{"formula": "VFeAu4", "sg": "Cmmm", "xc": "DFT-r2SCAN", "remark": "doubtful", "elastic Debye temperature [K]": 166.9}
{"formula": "MgScAlTe4", "sg": "I-4", "xc": "DFT-PBEsol", "elastic Debye temperature [K]": 155.2}
{"formula": "Ti3Ga3Al2", "sg": "Pmmm", "xc": "DFT-PBEsol", "elastic Debye temperature [K]": 499.9}
{"formula": "Cd3Zn5S6Te2", "sg": "P3m1", "xc": "DFT-r2SCAN", "elastic Debye temperature [K]": 256.0}
{"formula": "NbMo", "sg": "C2/m", "xc": "DFT-PBEsol", "elastic Debye temperature [K]": 387.5, "experimental value": "Nb0.5Mo0.5 (alloy, bcc, Im-3m): Debye temperature 380 K (calorimetric)"}
{"formula": "BeHgSnSe4", "sg": "I-4", "xc": "DFT-r2SCAN", "elastic Debye temperature [K]": 205.5}
{"formula": "VRuCo2", "sg": "P4/mmm", "xc": "DFT-PBEsol", "elastic Debye temperature [K]": 579.3}
{"formula": "Sr2Cu2GaGe3", "sg": "Amm2", "xc": "DFT-PBEsol", "elastic Debye temperature [K]": 309.6}
{"formula": "Y3Ni4Sn4", "sg": "Immm", "xc": "DFT-PBEsol", "elastic Debye temperature [K]": 308.5}
{"formula": "Rb2Sb2OSe3", "sg": "P1", "xc": "DFT-r2SCAN", "elastic Debye temperature [K]": 122.2}
{"formula": "K2MnBr4", "sg": "I4/mmm", "xc": "DFT-PBEsol", "remark": "not the ground state", "elastic Debye temperature [K]": 163.1}
{"formula": "Mg2SiS4", "sg": "P-3m1", "xc": "DFT-r2SCAN", "elastic Debye temperature [K]": 429.6}